With r2SCAN meta-GGA, we obtain for AlNiTi in P-62m a shortest Ni–Al distance of 2.37 angstrom and a shortest Ti–Ni distance of 2.60 angstrom.